Relaxed structures from a DFT study of P on C's site at the C core of the Lomer edge dislocation in SiC (F-43m)

They can include metastable forms and reference structures, such as a clean host or a free molecule. Learned potentials proposed many of the starting structures, and made any amorphous part.

The defect in the dipole's cell (C279PSi280, net moment 1 μB), relaxed in r2SCAN:
560
Lattice="15.3561 -15.482 -1.5404 15.3562 15.482 1.5401 0 0 12.3218" pbc="T T T"
Si 15.313 -13.82 0.001
C 13.916 -12.651 0.001
C 16.965 -12.728 0.001
Si 18.819 -9.454 0
Si 15.744 -9.399 0
Si 12.736 -9.318 0
Si 9.728 -9.203 0
C 20.423 -8.368 0
C 14.275 -8.265 0
C 17.309 -8.31 0
C 8.187 -8.192 0
C 11.27 -8.205 0
Si 6.65 -5.16 0
Si 9.726 -5.159 0
Si 12.732 -5.07 0
Si 15.72 -4.99 0
Si 18.777 -4.958 0
Si 21.762 -5.032 0.001
Si 25.324 -5.032 0.001
C 8.188 -4.175 0.001
C 5.18 -4.057 0.001
C 11.195 -4.057 0
C 14.159 -3.905 0
C 17.197 -3.859 0
C 20.288 -3.798 0
C 26.799 -3.797 0
P 23.543 -3.678 0.001
Si 7.039 -1.038 0
Si 9.339 -1.038 0
Si 4.177 -0.677 0.001
Si 12.201 -0.677 0
Si 1.125 -0.582 0.001
Si 15.252 -0.583 0
Si 18.354 -0.515 0
Si 28.733 -0.513 0
Si 21.539 -0.343 0
Si 25.546 -0.341 0
C 15.067 -14.905 1.541
Si 14.073 -11.562 1.541
Si 17.119 -11.635 1.541
C 18.755 -10.568 1.542
C 15.662 -10.491 1.541
C 12.677 -10.372 1.541
Si 8.187 -7.18 1.541
Si 11.272 -7.184 1.541
Si 14.284 -7.196 1.541
Si 17.316 -7.198 1.543
C 6.641 -6.174 1.541
C 9.734 -6.174 1.541
C 12.776 -6.117 1.541
C 15.784 -6.083 1.541
C 18.857 -6.083 1.542
Si 8.188 -3.173 1.541
Si 5.252 -3.015 1.541
Si 11.125 -3.015 1.541
Si 14.041 -2.82 1.541
Si 17.092 -2.756 1.543
Si 20.243 -2.663 1.549
Si 26.842 -2.664 1.55
C 6.772 -2.047 1.541
C 9.604 -2.047 1.541
C 3.93 -1.758 1.541
C 12.447 -1.758 1.541
C 15.466 -1.67 1.541
C 18.561 -1.611 1.542
C 28.528 -1.609 1.542
Si 6.233 1.433 1.541
Si 10.145 1.432 1.541
Si 3.046 1.596 1.541
Si 13.33 1.596 1.54
Si 16.418 1.662 1.541
Si 19.434 1.766 1.542
Si 27.651 1.766 1.542
Si 22.254 2.094 1.543
Si 24.831 2.094 1.543
C 8.187 2.405 1.541
C 4.777 2.652 1.541
C 11.599 2.652 1.54
C 14.766 2.755 1.54
C 17.815 2.831 1.541
C 20.7 3.052 1.541
C 26.386 3.052 1.541
C 23.543 3.329 1.541
Si 6.618 5.931 1.541
Si 9.758 5.931 1.541
Si 12.912 6.027 1.541
Si 15.987 6.082 1.54
Si 18.994 6.164 1.54
Si 22.001 6.278 1.54
C 8.188 7.098 1.541
C 11.308 7.115 1.541
C 14.421 7.173 1.54
C 17.456 7.218 1.54
C 20.46 7.277 1.54
Si 19 10.411 1.541
Si 12.954 10.525 1.541
Si 16.012 10.492 1.541
C 14.535 11.624 1.541
C 17.573 11.578 1.541
Si 20.409 -7.236 1.556
C 21.96 -6.077 1.562
C 21.75 -1.441 1.565
C 25.338 -1.44 1.565
Si 23.542 -2.345 1.745
Si 15.314 -13.819 3.082
C 16.966 -12.727 3.082
C 13.918 -12.649 3.082
Si 18.82 -9.454 3.085
Si 15.745 -9.398 3.082
Si 12.737 -9.317 3.081
Si 9.729 -9.202 3.081
C 20.423 -8.371 3.09
C 14.276 -8.264 3.081
C 17.311 -8.309 3.082
C 8.187 -8.192 3.081
C 11.271 -8.204 3.081
Si 6.649 -5.16 3.081
Si 9.726 -5.159 3.081
Si 12.735 -5.07 3.081
Si 15.732 -4.989 3.081
Si 18.816 -4.953 3.082
Si 21.957 -4.883 3.089
Si 25.129 -4.882 3.089
C 8.188 -4.175 3.081
C 5.178 -4.057 3.081
C 11.197 -4.057 3.081
C 14.165 -3.906 3.081
C 17.216 -3.861 3.081
C 20.337 -3.792 3.082
C 26.75 -3.791 3.082
C 23.543 -3.684 3.12
Si 7.039 -1.038 3.081
Si 9.339 -1.038 3.081
Si 4.177 -0.677 3.081
Si 12.201 -0.677 3.081
Si 1.126 -0.582 3.082
Si 15.251 -0.583 3.082
Si 18.35 -0.514 3.084
Si 28.737 -0.512 3.084
Si 21.521 -0.335 3.102
Si 25.564 -0.333 3.103
C 5.896 0.376 3.081
C 10.481 0.376 3.081
C 2.797 0.514 3.082
C 13.579 0.514 3.081
C 16.665 0.577 3.081
C 19.752 0.684 3.087
C 27.335 0.684 3.087
C 22.723 1.078 3.085
C 24.363 1.078 3.085
Si 8.188 3.571 3.082
Si 4.904 3.756 3.082
Si 11.472 3.756 3.081
Si 14.612 3.846 3.081
Si 17.657 3.919 3.081
Si 20.608 4.104 3.082
Si 26.478 4.105 3.081
Si 23.543 4.295 3.082
C 6.594 4.776 3.082
C 9.78 4.776 3.082
C 12.976 4.915 3.082
C 16.068 4.992 3.081
C 19.053 5.11 3.081
C 22.012 5.274 3.081
C 25.074 5.274 3.081
Si 11.322 8.245 3.096
Si 8.187 8.252 3.082
Si 14.415 8.283 3.083
Si 17.447 8.286 3.081
Si 20.459 8.297 3.081
C 9.771 9.406 3.103
C 12.874 9.4 3.083
C 15.947 9.399 3.081
C 18.954 9.366 3.081
Si 14.64 12.725 3.083
Si 17.692 12.662 3.081
C 16.267 13.813 3.081
C 15.066 -14.906 4.621
Si 14.075 -11.56 4.622
Si 17.12 -11.635 4.622
C 18.755 -10.568 4.624
C 15.664 -10.49 4.622
C 12.678 -10.371 4.621
Si 8.187 -7.18 4.621
Si 11.273 -7.184 4.621
Si 14.287 -7.195 4.621
Si 17.324 -7.195 4.621
Si 20.431 -7.209 4.624
Si 23.543 -7.21 4.621
C 6.64 -6.174 4.621
C 9.735 -6.174 4.621
C 12.779 -6.117 4.621
C 15.789 -6.083 4.621
C 18.867 -6.078 4.621
C 21.987 -6.04 4.621
Si 8.188 -3.173 4.621
Si 5.251 -3.015 4.621
Si 11.126 -3.015 4.621
Si 14.043 -2.82 4.621
Si 17.096 -2.757 4.621
Si 20.252 -2.661 4.626
Si 26.834 -2.662 4.625
C 6.772 -2.048 4.621
C 9.604 -2.048 4.621
C 3.929 -1.758 4.621
C 12.448 -1.759 4.621
C 15.467 -1.671 4.621
C 18.561 -1.611 4.621
C 28.528 -1.61 4.621
C 21.766 -1.472 4.626
C 25.322 -1.471 4.626
Si 6.234 1.433 4.622
Si 10.144 1.432 4.621
Si 3.046 1.596 4.622
Si 13.33 1.596 4.621
Si 16.417 1.663 4.622
Si 19.431 1.768 4.625
Si 27.654 1.769 4.625
Si 22.254 2.096 4.624
Si 24.831 2.096 4.624
C 8.187 2.405 4.622
C 4.777 2.652 4.622
C 11.598 2.652 4.621
C 14.765 2.755 4.622
C 17.813 2.834 4.622
C 20.699 3.054 4.622
C 26.387 3.054 4.622
C 23.543 3.331 4.623
Si 6.62 5.933 4.624
Si 9.755 5.933 4.624
Si 12.911 6.027 4.625
Si 15.985 6.083 4.622
Si 18.993 6.165 4.621
Si 22.001 6.279 4.621
C 8.188 7.102 4.623
C 11.309 7.111 4.63
C 14.42 7.174 4.622
C 17.455 7.218 4.621
C 20.46 7.278 4.621
Si 18.996 10.412 4.621
Si 12.915 10.529 4.623
Si 16 10.492 4.621
C 14.516 11.622 4.621
C 17.566 11.577 4.621
Si 23.541 -2.528 4.65
Si 15.314 -13.819 6.161
C 16.966 -12.728 6.161
C 13.918 -12.649 6.16
Si 15.747 -9.397 6.162
Si 18.826 -9.448 6.162
Si 12.738 -9.316 6.161
Si 9.729 -9.202 6.162
C 20.431 -8.359 6.161
C 14.277 -8.264 6.161
C 17.314 -8.307 6.162
C 8.187 -8.191 6.162
C 11.271 -8.204 6.162
Si 6.649 -5.159 6.161
Si 9.727 -5.159 6.161
Si 12.736 -5.07 6.161
Si 15.733 -4.989 6.161
Si 18.821 -4.952 6.161
Si 21.963 -4.885 6.161
Si 25.122 -4.885 6.161
C 8.188 -4.175 6.161
C 5.177 -4.057 6.162
C 11.198 -4.057 6.161
C 14.166 -3.906 6.161
C 17.217 -3.861 6.161
C 20.34 -3.793 6.161
C 26.747 -3.792 6.161
C 23.543 -3.695 6.162
Si 7.039 -1.039 6.161
Si 9.339 -1.039 6.161
Si 4.177 -0.678 6.162
Si 12.201 -0.678 6.161
Si 1.125 -0.583 6.162
Si 15.252 -0.583 6.161
Si 18.354 -0.514 6.161
Si 28.733 -0.513 6.161
Si 21.542 -0.357 6.161
Si 25.543 -0.355 6.161
C 5.895 0.375 6.162
C 10.481 0.375 6.161
C 2.797 0.513 6.162
C 13.579 0.514 6.161
C 16.666 0.576 6.161
C 19.757 0.68 6.161
C 27.33 0.68 6.161
C 22.723 1.074 6.161
C 24.363 1.075 6.161
Si 8.188 3.572 6.162
Si 4.905 3.756 6.163
Si 11.471 3.757 6.162
Si 14.611 3.846 6.162
Si 17.655 3.92 6.162
Si 20.607 4.106 6.161
Si 26.478 4.107 6.161
Si 23.543 4.297 6.161
C 6.595 4.776 6.163
C 9.779 4.776 6.163
C 12.975 4.914 6.164
C 16.066 4.993 6.162
C 19.052 5.111 6.162
C 22.011 5.276 6.161
C 25.075 5.276 6.161
Si 11.299 8.273 6.164
Si 14.407 8.287 6.162
Si 17.444 8.287 6.161
Si 20.458 8.298 6.161
C 9.744 9.443 6.162
C 12.864 9.405 6.162
C 15.942 9.4 6.161
C 18.952 9.366 6.161
Si 14.635 12.724 6.162
Si 17.69 12.661 6.162
C 16.266 13.812 6.162
C 15.067 -14.906 7.701
Si 14.073 -11.562 7.701
Si 17.12 -11.635 7.701
C 18.755 -10.568 7.699
C 15.663 -10.491 7.701
C 12.677 -10.372 7.701
Si 8.187 -7.18 7.702
Si 11.273 -7.184 7.702
Si 14.287 -7.195 7.702
Si 17.324 -7.195 7.702
Si 20.431 -7.209 7.699
Si 23.543 -7.21 7.702
C 6.64 -6.174 7.702
C 9.735 -6.174 7.702
C 12.779 -6.117 7.702
C 15.789 -6.083 7.702
C 18.867 -6.078 7.701
C 21.987 -6.04 7.701
Si 8.188 -3.173 7.702
Si 5.251 -3.015 7.702
Si 11.126 -3.015 7.701
Si 14.043 -2.82 7.701
Si 17.096 -2.757 7.701
Si 20.252 -2.661 7.697
Si 26.833 -2.662 7.697
Si 23.541 -2.526 7.673
C 6.772 -2.048 7.702
C 9.604 -2.048 7.701
C 3.929 -1.758 7.702
C 12.448 -1.759 7.701
C 15.467 -1.671 7.701
C 18.561 -1.611 7.701
C 28.528 -1.61 7.701
C 21.766 -1.472 7.696
C 25.322 -1.471 7.697
Si 6.234 1.432 7.702
Si 10.144 1.432 7.701
Si 3.046 1.595 7.702
Si 13.33 1.596 7.701
Si 16.417 1.663 7.701
Si 19.431 1.768 7.698
Si 27.654 1.769 7.698
Si 22.254 2.096 7.698
Si 24.831 2.096 7.698
C 8.187 2.404 7.702
C 4.778 2.651 7.702
C 11.598 2.652 7.701
C 14.766 2.754 7.701
C 17.813 2.833 7.7
C 20.699 3.054 7.701
C 26.387 3.054 7.7
C 23.543 3.331 7.7
Si 6.622 5.939 7.702
Si 9.753 5.939 7.702
Si 12.905 6.033 7.701
Si 15.983 6.084 7.702
Si 18.992 6.165 7.702
Si 22.001 6.28 7.702
C 8.188 7.107 7.702
C 11.3 7.124 7.702
C 14.417 7.176 7.702
C 17.453 7.219 7.702
C 20.459 7.278 7.702
Si 18.996 10.412 7.702
Si 12.91 10.531 7.702
Si 15.999 10.493 7.702
C 14.515 11.622 7.702
C 17.565 11.576 7.702
Si 15.313 -13.82 9.241
C 13.916 -12.651 9.241
C 16.966 -12.728 9.241
Si 18.82 -9.454 9.238
Si 15.745 -9.399 9.241
Si 12.737 -9.317 9.242
Si 9.729 -9.203 9.242
C 20.423 -8.371 9.233
C 14.276 -8.264 9.241
C 17.31 -8.31 9.24
C 8.187 -8.192 9.242
C 11.27 -8.205 9.242
Si 6.649 -5.159 9.242
Si 9.726 -5.159 9.242
Si 12.735 -5.07 9.242
Si 15.731 -4.989 9.242
Si 18.816 -4.953 9.24
Si 21.956 -4.883 9.233
Si 25.129 -4.883 9.233
C 8.188 -4.175 9.242
C 5.178 -4.057 9.242
C 11.197 -4.057 9.242
C 14.165 -3.906 9.242
C 17.215 -3.861 9.242
C 20.337 -3.792 9.24
C 26.75 -3.791 9.24
C 23.543 -3.684 9.203
Si 7.039 -1.039 9.242
Si 9.339 -1.039 9.242
Si 4.177 -0.678 9.242
Si 12.2 -0.677 9.241
Si 1.126 -0.582 9.241
Si 15.251 -0.583 9.241
Si 18.35 -0.514 9.239
Si 28.737 -0.512 9.239
Si 21.522 -0.335 9.22
Si 25.564 -0.333 9.22
C 5.896 0.375 9.242
C 10.48 0.375 9.242
C 2.797 0.513 9.242
C 13.579 0.514 9.241
C 16.665 0.576 9.241
C 19.752 0.684 9.235
C 27.335 0.684 9.236
C 22.723 1.078 9.238
C 24.364 1.078 9.238
Si 8.188 3.572 9.241
Si 4.905 3.756 9.241
Si 11.471 3.757 9.241
Si 14.611 3.846 9.24
Si 17.656 3.919 9.241
Si 20.607 4.104 9.241
Si 26.478 4.105 9.241
Si 23.542 4.295 9.241
C 6.595 4.776 9.241
C 9.779 4.776 9.24
C 12.975 4.914 9.239
C 16.067 4.992 9.241
C 19.052 5.11 9.241
C 22.012 5.274 9.241
C 25.074 5.274 9.241
Si 11.299 8.273 9.239
Si 14.407 8.287 9.242
Si 17.444 8.287 9.242
Si 20.458 8.298 9.242
C 9.744 9.442 9.241
C 12.864 9.405 9.242
C 15.943 9.4 9.242
C 18.952 9.366 9.242
Si 14.635 12.724 9.241
Si 17.69 12.661 9.242
C 16.266 13.812 9.242
Si 23.541 -2.345 10.577
C 15.065 -14.906 10.782
Si 14.072 -11.563 10.782
Si 17.119 -11.636 10.782
C 18.755 -10.568 10.781
C 15.662 -10.491 10.782
C 12.677 -10.373 10.782
Si 8.187 -7.18 10.782
Si 11.272 -7.184 10.782
Si 14.284 -7.196 10.782
Si 17.315 -7.199 10.78
Si 20.409 -7.236 10.768
C 6.641 -6.174 10.782
C 9.734 -6.174 10.782
C 12.776 -6.117 10.782
C 15.784 -6.083 10.782
C 18.857 -6.083 10.78
C 21.961 -6.076 10.76
Si 8.188 -3.173 10.782
Si 5.252 -3.015 10.782
Si 11.125 -3.015 10.782
Si 14.041 -2.82 10.782
Si 17.091 -2.756 10.78
Si 20.243 -2.663 10.773
Si 26.842 -2.664 10.773
C 6.772 -2.047 10.782
C 9.604 -2.048 10.782
C 3.93 -1.758 10.782
C 12.447 -1.758 10.782
C 15.466 -1.67 10.782
C 18.56 -1.61 10.781
C 28.529 -1.61 10.781
C 21.75 -1.441 10.758
C 25.338 -1.44 10.758
Si 6.234 1.433 10.782
Si 10.144 1.432 10.782
Si 3.046 1.596 10.782
Si 13.33 1.596 10.781
Si 16.417 1.662 10.781
Si 19.434 1.766 10.78
Si 27.651 1.766 10.78
Si 22.254 2.094 10.779
Si 24.831 2.095 10.779
C 8.187 2.405 10.782
C 4.777 2.652 10.782
C 11.598 2.652 10.781
C 14.766 2.755 10.781
C 17.814 2.831 10.781
C 20.7 3.052 10.781
C 26.386 3.052 10.781
C 23.543 3.329 10.781
Si 6.62 5.933 10.78
Si 9.755 5.933 10.78
Si 12.911 6.027 10.778
Si 15.986 6.082 10.781
Si 18.993 6.164 10.782
Si 22.001 6.278 10.782
C 8.188 7.102 10.78
C 11.308 7.111 10.773
C 14.42 7.173 10.78
C 17.455 7.218 10.782
C 20.46 7.277 10.782
Si 18.996 10.412 10.782
Si 12.915 10.529 10.78
Si 16 10.492 10.782
C 14.516 11.622 10.782
C 17.566 11.577 10.782
C 5.895 0.376 12.322
C 10.481 0.376 12.322
C 2.797 0.514 12.323
C 13.58 0.514 12.322
C 16.667 0.576 12.322
C 19.759 0.679 12.322
C 27.328 0.678 12.322
C 22.725 1.078 12.322
C 24.361 1.079 12.322
Si 8.188 3.571 12.322
Si 4.904 3.756 12.322
Si 11.472 3.756 12.322
Si 14.612 3.846 12.321
Si 17.657 3.918 12.322
Si 20.608 4.103 12.322
Si 26.478 4.104 12.322
Si 23.542 4.294 12.322
C 6.594 4.776 12.322
C 9.78 4.776 12.321
C 12.976 4.915 12.321
C 16.068 4.991 12.322
C 19.053 5.109 12.322
C 22.012 5.273 12.322
C 25.074 5.273 12.322
Si 11.322 8.246 12.308
Si 8.187 8.253 12.322
Si 14.415 8.283 12.32
Si 17.447 8.285 12.322
Si 20.459 8.297 12.322
C 9.77 9.407 12.301
C 12.874 9.4 12.32
C 15.947 9.399 12.322
C 18.955 9.366 12.322
Si 14.64 12.725 12.32
Si 17.692 12.662 12.322
C 16.267 13.813 12.322
